Hf7CrZn4N4 (space group Cm) by r²SCAN → mean atomic volume 15.0 A^3/atom
IrPtSn4 (space group P4/mmm) by PET-MAD-S 1.6 (machine-learned potential) → mean atomic volume 22.0 A^3/atom
Sc8AgAu3Hg2Al2 (space group Cm) by r²SCAN → mean atomic volume 20.1 A^3/atom
ordered Cd0.8Zn0.2Se0.8S0.2 (space group P1) by GGA-PBEsol → mean atomic volume 26.2 A^3/atom
NiCu6 (space group P-1) by r²SCAN → mean atomic volume 11.3 A^3/atom
ordered CaCd0.5Hg0.5Ge (space group P-4m2) by GGA-PBEsol → mean atomic volume 23.1 A^3/atom
SnGeO3 (space group R-3) by vdW-DF → mean atomic volume 16.6 A^3/atom
Sr4O3 (space group P-43m) by AM05 → mean atomic volume 25.8 A^3/atom